Computed values

ωB97X-D3(BJ) run on gaseous Sc(acac)2I, acac: acetylacetonate finished: dipole moment = 5.30 D